α-cristobalite SiO2(101) with 4.9 single silanols per nm², reaction O-SiHCl2* + H → O-SiCl2* + H2 (hydrogen abstraction by a radical; following O-H* + SiHCl3 → O-SiHCl2* + HCl; the grafted Si is bonded to one O of the surface), 1.63 nm² cell by r2SCAN+rVV10 (remark: no other adsorption site was searched) -> zero-point energy correction to the adsorption energy before reaction 0.01 eV
beta-Si3N4 in P63/m, B on Si's site next to interstitial H, charge 0 by r2SCAN (remark: such values missed their lab check) -> initial-state chemical shift of the nitrogen 1s binding energy for one atom 1.5 Å from the centre of the defect, referenced to the perfect lattice 0.21 eV, initial-state chemical shift of the nitrogen 1s binding energy for one atom 1.6 Å from the centre of the defect, referenced to the perfect lattice -0.21 eV, initial-state chemical shift of the nitrogen 1s binding energy for one atom 1.9 Å from the centre of the defect, referenced to the perfect lattice 0.19 eV, initial-state chemical shift of the nitrogen 1s binding energy for one atom 2.2 Å from the centre of the defect, referenced to the perfect lattice 0.08 eV, initial-state chemical shift of the silicon 2p binding energy for one atom 2.4 Å from the centre of the defect, referenced to the perfect lattice 0.20 eV, initial-state chemical shift of the nitrogen 1s binding energy for one atom 2.8 Å from the centre of the defect, referenced to the perfect lattice 0.27 eV
surface-bound CNH on silicon-terminated TaSi$_{2}$(10$\bar{1}$2) by r2SCAN+rVV10//rev-vdW-DF2 (remark: the same calculation in rev-vdW-DF2 missed its lab check) -> ΔE$_{form}$ with CH$_{4}$, NH$_{3}$ and H$_{2}$ gases as the energy reference 1.48 eV
gaseous CF2I2, name: difluorodiiodomethane by ωB97X-D3(BJ) -> zero-point energy 0.306 eV, smallest harmonic wavenumber 116 cm^-1, maximum harmonic vibrational wavenumber 1147 cm^-1
ferroelectric orthorhombic hafnia, Nb substitutional on Hf (Nb$_\text{Hf}$) by G0W0 from r2SCAN + r2SCAN relaxation energies (remark: less sure for a partly filled d or f shell; the host's gap may be too narrow; not converged with the cell's size; not checked against measurements) -> (0/+) level relative to the valence band maximum 3.91 eV
AlMe2Cl adsorbed on bare monoclinic ZrO2(001), coverage 0.93 per nm², reacted: split into AlC2H6 (on O) and Cl (on Zr), 1 Al-Cl bond opened by RPBE-D3//r2SCAN+rVV10 (remark: not checked against measurements; counts from the monomer, though the vapour can be largely dimers; the surface is metastable, as it has a lower form; other products may be lower) -> energy of reactive adsorption from the gas phase, negative for exothermic adsorption -3.04 eV
gaseous AlMe(SiMe3), name: methyl(trimethylsilyl)aluminium by ωB97M-V//ωB97X-D3(BJ) (remark: not checked against measurements) -> ionization energy without geometry relaxation 6.32 eV, IE_ad 5.51 eV, VEA 0.66 eV, EA_ad 1.13 eV, vertical electron detachment energy of the anion 1.44 eV
Si(100)-(2×1), with one H on each dimer atom, ordered monolayer of the alkene C8H7F9 (Si-H* + R-CH=CH2 → Si-CH2CH2R*, R = 1H,1H,2H,2H-perfluorohexyl), 3.38 molecules per nm², 2 per cell by BEEF-vdW on rev-vdW-DF2 geometries (remark: not checked against measurements) -> grafting energy per molecule from the vapour onto the ungrafted surface (favourable when negative) -1.69 eV
Ge(100)(2×1) with 0.5 ML OH and 0.5 ML H paired on each dimer, with OH confined to one side of the row, Hf atom (in C6H18HfN3; bonded to 3 N, and to O of the surface) of the adsorbed product of the step O-H* + Hf(NMe2)4 → O-Hf(NMe2)3* + HNMe2, coverage 0.78 × 10¹⁴ cm⁻² by r2SCAN on r2SCAN+rVV10 geometries (remark: the product may have lower forms) -> initial-state Bader charge of Hf (no core hole) 2.37 e, Q$_{Bader}$ of Hf (final state, incl. core-hole charge) 2.39 e, change in adsorbate Bader electron population from the ground state to the core-hole state (overestimates electron transfer) 0.27
carbon in Fd$\bar{3}$m, Fe interstitial (Fe$_\text{i}$), q = -1, 1 unpaired spin, defect density 1e20 cm⁻³, without phonon-carrier scattering by r2SCAN + T-matrix and Boltzmann transport (remark: this method missed its lab check on dopants that give free carriers; leaves out scattering by the defect's spin or reorientation; rough, as its spin state depends on the k-points) -> mean defect scattering rate of 4 THz phonons 750 ns⁻¹, mean defect scattering rate of 6 THz phonons 52 ns⁻¹, mean defect scattering rate of 8 THz phonons 140 ns⁻¹, mean defect scattering rate of 12 THz phonons 350 ns⁻¹, mean defect scattering rate of 16 THz phonons 250 ns⁻¹, mean defect scattering rate of 24 THz phonons 210 ns⁻¹
amorphous oxide with a metal composition of In:Ga:Zn = 1:2:1, Ga atom (bonded to 4 O at 1.79 to 1.90 Å), defect-free quenched configuration #3 by HSE06 on r2SCAN geometries (remark: such values missed their lab check; a learned potential made the glass; the sign means little, as η is near 1) -> gallium-71 quadrupolar coupling C_Q -31.2 MHz
OH⁻-induced rupture of the Si–H bond of SiH$_{2}$F-H in aqueous media, 3 additional explicit H₂O, etchant at 1 mol L⁻¹, associative reaction path by ωB97M-V/SMD//B3LYP-D4 (remark: this method missed its lab check) -> ΔG‡ component at 25 °C from the electronic energy in vacuum 52.5 kJ mol⁻¹, continuum solvation contribution to the Gibbs energy of activation at 25 °C 15.5 kJ mol⁻¹, zero-point component ΔE$_{ZPE}$ of the Gibbs activation energy at 25 °C -12.6 kJ mol⁻¹, ΔH$_{therm}$ contribution to ΔG‡(25 °C) -3.2 kJ mol⁻¹, −TΔ‡S (25 °C) 6.9 kJ mol⁻¹
surface dissociation step CH$_{3}$F* + * → CH$_{3}$* + F* on N/Ti-terminated TiN(100) by r2SCAN+rVV10//rev-vdW-DF2 (remark: not checked against measurements) -> reaction energy relative to isolated adsorbed species, without coadsorbate interactions -2.09 eV
Mo3Si in Pm-3n, stoichiometric crystal by RPBE + transition-state theory with r2SCAN vibrations (remark: the same calculation in r2SCAN missed its lab check on diffusion in compounds; a lower path may exist) -> diffusion activation energy Q of Mo for net transport, not tracer diffusion, at 300 °C 3.11 eV, base-10 logarithm of the net-transport diffusion coefficient of molybdenum, as distinct from its tracer value, in cm²/s at 100 °C -43.7, base-10 logarithm of the net-transport diffusion coefficient of molybdenum, as distinct from its tracer value, in cm²/s at 300 °C -29.0, base-10 logarithm of the net-transport diffusion coefficient of molybdenum, as distinct from its tracer value, in cm²/s at 400 °C -25.0
gaseous In(Me-amd), Me-amd: N,N'-dimethylacetamidinato by PBE0-D3(BJ) -> minimum In-N distance from the central atom to a ligand 2.311 Å, longest In-N bond length, centre to ligand 2.317 Å, intrinsic atomic orbital charge on the central In 0.39 e, QTAIM charge on the central In 0.65 e
amorphous Ga2O3, O atom (bonded to 3 Ga; 2.50 Å from the defect) at interstitial H (charge +1; as a hydroxyl; nearest metals Ga at 2.2 Å, Ga at 2.3 Å, Ga at 2.6 Å, Ga at 2.9 Å and Ga at 2.9 Å) by r2SCAN (remark: such values missed their lab check; a learned potential made the glass; includes a lasting rearrangement of the glass) -> ¹⁷O QCC (C_Q) 5.54 MHz, quadrupolar asymmetry 0.18
gas-phase ion-pair formation e⁻ + W(iPr)F5 → WF5⁻ + iPr⁺ + e⁻ by r2SCAN-D4//ωB97X-D3(BJ) (remark: not checked against measurements) -> thermodynamic threshold (T = 0 K) 7.27 eV
reaction Ru(CH2CHCHCH2)(CO)3(g) + 1/3 (CH3)3CNH2(g) → Ru(s) + CH2CHCHCH2(g) + 5/6 CH3CCH(g) + 3/2 CO2(g) + 1/3 HCN(g) by ωB97M(2) with measured sublimation enthalpies (remark: the same calculation in ωB97M-V missed its lab check) -> ΔH_298K for the reaction 2.08 eV
aqueous cleavage of the Si-O bond of Si-OH at a corner of the cage Si4O6, whose other corners bear H (a cluster model of SiO2) by H3PO4, 3 additional explicit H₂O, etchant at 1 mol L⁻¹, associative reaction path by r2SCAN-D4/SMD//B3LYP-D4 (remark: this method missed its lab check; the change with temperature is unreliable) -> base-10 logarithm of the per-bond Eyring rate in s⁻¹ at 80 °C and an etchant concentration of 1 mol L⁻¹ 4.0, base-10 logarithm of the per-bond Eyring rate in s⁻¹ at 160 °C and an etchant concentration of 1 mol L⁻¹ 3.7
clean amorphous Al$_{2}$O$_{3}$ surface, reaction Al* + MoF6(g) → [1 Mo in Al's place, with 3 F adsorbed]* + AlF3(g) at a top Al atom (originally bonded to 3 O), 1.11 nm² slab cell by ωB97M-V//r2SCAN+rVV10 (remark: not checked against measurements; one patch of a glass that a learned potential made) -> energy of reaction for the conversion -3.94 eV
HfSiO$_{4}$ in the amorphous state, reaction Hf-O + HCl → Hf-Cl + H-O of one molecule with one Hf-O bond, one site selected for low TS energy, d(Hf–O) = 1.99 Å, ∠Hf–O–Si = 109°, attacked Hf with 5 O neighbors, leaving O with 1 Si and 1 Hf by PBE0-D3(BJ) on r2SCAN+rVV10 geometries (remark: a learned potential made the glass) -> computed E$_{LUMO}$ − E$_{HOMO}$ at Γ for the starting cell without the molecule 6.72 eV, computed cell bandgap at the Γ point with the molecule adjacent, prior to reaction 6.75 eV
aluminum nitride in P6$_{3}$mc, H interstitial at the (0001) I1 stacking fault, q = +1 by r2SCAN (remark: not checked against measurements) -> minimum segregation energy over sites in the planar fault, for the side of the polar fault on which the defect has the lower energy, negative if bound to the fault 0.012 eV, dopant segregation energy at the most favorable site near the fault, taken from the side of the polar fault with the lower dopant energy, negative values meaning segregation is favored -0.029 eV
self-trapped holes (a peroxide at charge +2) in amorphous In-Ga-Zn oxide (In:Ga:Zn = 2:3:1), on atoms within a few Å of an O site at the top of the valence band, originally bonded to Ga at 1.79 Å, In at 2.06 Å by r2SCAN (remark: a learned potential made the glass; not checked against measurements, and a related check on crystals missed; a single hole may be bound too weakly; one site in one model; includes a lasting rearrangement of the glass) -> effective correlation energy U_eff -0.38 eV
amorphous oxide with a metal composition of In:Ga:Zn = 5:1:6, O atom (bonded to 1 In, 1 Ga and 1 Zn at 1.84 to 2.05 Å), defect-free quenched configuration #3 by HSE06 on r2SCAN geometries (remark: such values missed their lab check; a learned potential made the glass) -> ¹⁷O QCC (C_Q) 4.91 MHz